Formula  Space group  System  Theory  Remark  Result
interstitial Sb in amorphous SiO2  -  charge state 0, ground-state site in each structural model, averaged over models  DD-PBE0 on r2SCAN geometries  not checked against measurements; a learned potential made the glass  solution energy (against a free Sb atom) 0.29 eV
asymmetric 40.5° grain boundary (5 -14 3)/(-5 -13 6) (Σ23) in fcc Ag  -  -  DFT (r2SCAN)  -  excess volume per area 0.41 Å; shortest Ag-Ag distance 2.62 Å
gaseous GaBr3(py)  -  name: tribromo(pyridine)gallium  ωB97X-D3(BJ)  -  zero-point energy 2.590 eV
bare Si(100) slab with p(2×2) dimer buckling  -  C atom (bonded to H and 2 C, and to Si of the surface) of intact adsorbed RuCp2, surface coverage 0.85 nm⁻²  HSE06 ΔSCF on r2SCAN+rVV10 geometries  its lab check passed, but had no case like this; partly dissociated, with a bond stretched by over 18%  core-level C 1s binding energy (from the vacuum level of the adsorbate-free surface, calibrated to one measured line) 289.24 eV
reaction Mo((CH3)3CN)2Cl2* + Al(CH3)3* → Mo((CH3)3CN)2Cl* + Al(CH3)3Cl* on Mo(110)  -  -  r2SCAN+rVV10//rev-vdW-DF2  the same calculation in rev-vdW-DF2 missed its lab check; only an estimate, as no saddle converged; the top lies below the separated reactants or products  activation barrier from the separately adsorbed reactants 0.84 eV
BaPt5  P6/mmm  r2SCAN structure  DFT (r2SCAN)  -  product ρλ of resistivity and mean free path (constant mean free path, along a) 17.1 ×10⁻¹⁶ Ω m²; product ρλ of resistivity and mean free path (constant mean free path, along c) 10.5 ×10⁻¹⁶ Ω m²; product ρλ of resistivity and mean free path (constant mean free path, from the conductivity's mean over directions) 14.2 ×10⁻¹⁶ Ω m²
Si-Si bond cleavage in SiF3-SiH3 (a cluster model of silicon) by OH⁻ in aqueous solution  -  1 M etchant, 3 more waters treated explicitly, associative channel, distinct from the lowest-lying path found  DLPNO-CCSD(T)/CBS//B3LYP-D4 plus ωB97M-V/SMD solvation  this method missed its lab check; rough, as a constrained structure stands in for a saddle  Gibbs energy barrier at 25 °C (largest rise from the reactants or any minimum reached first) 75.0 kJ/mol
am-In2O3  -  O atom (neighbours In at 2.13 Å (which has 6 O), In at 2.15 Å (5 O), In at 2.18 Å (6 O), In at 2.43 Å (5 O); 3.04 Å from the defect) at an O vacancy (charge +2; the missing O was bonded to 3 In; nearest metals In at 2.1 Å, In at 2.5 Å, In at 3.3 Å, In at 3.4 Å and In at 3.5 Å)  DFT (r2SCAN)  not checked against measurements; a learned potential made the glass; includes a lasting rearrangement of the glass; without the cell's charged background, about 0.2 eV higher per unit of positive charge; with the core hole its sign may differ  initial-state O 1s binding-energy shift (relative to its element's mean in the defect-free film) 0.53 eV; initial-state O 1s binding-energy shift (relative to the same atom without the defect) 0.71 eV
AlN  -  C_Al, charge -2, spin 1/2, about Cs symmetry, nucleus: C with 2 N at 1.53 Å and 2 Al at 2.13 Å, part of the defect and with the most spin  r2SCAN on HSE06 geometries  this charge is never the stable one; in a test radical the isotropic part was over 25% off the all-electron value  isotropic ¹³C hyperfine coupling a 324 MHz; axial ¹³C hyperfine coupling b (A∥ = a + 2b) 75.1 MHz
reaction Ru(acac)2(CO)* → Ru(acac)(CO)* + acac* on Ru(10-11)  -  acac: acetylacetonate  optB88-vdW//rev-vdW-DF2  this method puts whole depositions too far uphill  reaction energy (each species adsorbed separately) -0.57 eV
Ge DB (Ge_2Si back-bonded) near SiO2/relaxed Si0.25Ge0.75(001)  -  0.5 Å into the Si0.25Ge0.75 from interface 2, total charge 0, reaction: Ge• + H2O → Ge-OH + H  hybrid DFT (HSE06)  one path at one site in one model; the released atom ends up bonded, not free; not checked against measurements  energy of the initial state relative to the neutral dangling bond alone and H2O in the gas -0.01 eV; energy of the transition state relative to the neutral dangling bond alone and H2O in the gas 1.50 eV; energy of the final state relative to the neutral dangling bond alone and H2O in the gas 0.69 eV
monoclinic ZrO2  -  S_O, lowest formation energy configuration for each q  DFT (r2SCAN)  not checked against measurements  relaxation volume (charge 0) 1.5 Å³; slope of the formation energy with tensile biaxial strain in the (001) plane (charge 0) -269 meV/%; slope of the formation energy with tensile strain under uniaxial stress along [100] (charge 0) 8 meV/%